First-principles data

formula  space group  system  functional  remark  result  experimental value
MgCdZn2O4(010) slab  Amm2  3.9 Å thick film  DFT (PBEsol)  -  surface energy 2.64 J/m2  -
Na4Ag2SbAs  Amm2  -  DFT (PBE)  -  bulk modulus 26 GPa  -
LaSiGeTaO8  I-4m2  -  HSE06 hybrid DFT  -  theoretical band gap 4.80 eV  -
Pd3Li3Al2  Pmm2  Pd-site Co (site 1 of 2), on 1 of 12 sublattice sites  DFT (PBE)  -  substitution energy 1.38 eV  -
In5GaSe6  -  neutral Ga-on-Se antisite (site 5 of 6) in a sheet, 36-atom cell, from the pure elements  DFT-LDA  doubtful: it includes the strain energy of another functional's geometry  formation energy 2.88 eV  -
MgZn3S4(100) slab  Pmn2_1  5.7 Å thick film  PBE+D3(BJ)  doubtful: it includes the strain energy of another functional's geometry  surface energy 0.77 J/m2  -
nickel(III) oxide (Ni2O3)  R-3c  (0001) surface plane, 8.8 Å thick film  DFT (PBE)  -  surface energy 0.71 J/m2  -
beta-silicon nitride(0001) slab  -  5.9 Å thick film  SCAN  doubtful: it includes the strain energy of another functional's geometry  surface energy 2.90 J/m2  Si3N4 (phase not stated): mean surface energy 1.8 J/m² (clean powder surface)
Y2Al3As2  -  (001) surface slab, ~14 Å thick, indexed on the ordered crystal's axes, outermost As replaced by P  PW91  -  work function 3.50 eV  -
H2Cd2O2BrCl  P3m1  -  SevenNet-0+D3(BJ) (machine-learned potential)  -  volume 15.8 Å³/atom  -
zinc-blende AlP  F-43m  (110) surface, 7.7 Å film  r2SCAN+D3(BJ)  doubtful: it includes the strain energy of another functional's geometry  surface energy 1.19 J/m2  -
LuGaO3  P6_3cm  Lu-site Ti (site 1 of 2), on 1 of 6 sublattice sites  HSE06 hybrid DFT  -  theoretical widest gap near the Fermi level 4.304 eV; theoretical gap between filled and empty levels 0.000 eV; net spin moment of the cell 1 μB; largest spin moment on one atom 0.737 μB  -
lithium hafnate (Li2HfO3)  C2/c  (010) surface plane, 13.4 Å thick film  MACE-MPA-0+D3(BJ) (machine-learned potential)  -  surface energy 2.86 J/m2  -
Pt2GeSi(010) slab  P2_1/m  5.5 Å thick film  SevenNet-l3i5 (machine-learned potential)  -  surface energy 1.11 J/m2  -
alpha-molybdenum diboride(11-20) slab  P6/mmm  10.6 Å thick film  DFT (PBEsol)  -  work function 5.31 eV  -
Al3In3Ga2P6As2  P1  -  DFT (PBEsol)  -  hole mass (harmonic mean over directions) 0.266 m_e; energy of mixing from In3GaP3As and Al3GaP3As in the Cm structure 2.703 meV/atom  -
LaScTa2O8  I-4  -  DFT (PBE)  -  volume 12.8 Å³/atom  -
WMoN2  Pmm2  S substituting for N (next to 4 Mo and 2 W), 25% S  AM05  -  density of states within about 0.4 eV of the Fermi level 0.537 states/eV per atom  -
SnSSe  Cm  2D sheet, 1-layer  vdW-DF-C09  doubtful  electron affinity 5.36 eV  -
Mg2Cu2SnSb  Pmn2_1  -  r2SCAN meta-GGA  -  volume 19.6 Å³/atom  -
GaAlP2  P-4m2  neutral H at an interstitial site, pure-element reservoirs, 32-atom supercell  PBE+D3(BJ)  doubtful: it includes the strain energy of another functional's geometry  formation energy 1.93 eV  -
Al3NPAs(11-20) slab  P3m1  3.7 Å thick film  HSEsol  -  theoretical band gap 2.42 eV  -
Si3C5  P-43m  -  DFT (PBEsol)  -  bulk modulus 250 GPa  -
MgZnCl4  -  2D sheet  DFT (PBEsol)  -  theoretical band gap 4.61 eV  -
GeSiO4  C2221  N substituting for O (site 1 of 2), 1 in 16  DFT (PBE)  -  lattice constant a 7.238 Å; lattice constant b 7.209 Å; lattice constant c 7.081 Å; mean distance from the doped site to its 2 nearest neighbours 1.780 Å; change in volume per atom 0.642 %  -
Zn2STe  P3m1  -  PBE+D3  -  theoretical smallest direct gap 0.326 eV  -
NbW(001) slab  P2_1/m  15.9 Å thick film  DFT (PBE)  -  work function 3.70 eV  -
BaSnS2  -  (010) film, about 12 Å thick, with Sr for the outermost Ba  DFT (PBEsol)  -  electron affinity 2.40 eV  -
Th2SeS5  Pm  -  r2SCAN+D3(BJ)  -  bulk modulus 33 GPa  -
AlGaSb2  P-4m2  -  PBE+D3(BJ)  -  volume 29.2 Å³/atom  -
Hf2Zr2CN2  R3m  neutral Hf self-interstitial, 28-atom simulation cell  DFT (PBEsol)  -  density of states within about 0.4 eV of the Fermi level 0.354 states/eV per atom  -
TaNbWSi6  P2  Ge substituting for Si (next to 1 Nb, 9 Si, 1 Ta and 3 W), 1 in 24  r2SCAN meta-GGA  -  density of states within about 0.4 eV of the Fermi level 0.276 states/eV per atom  -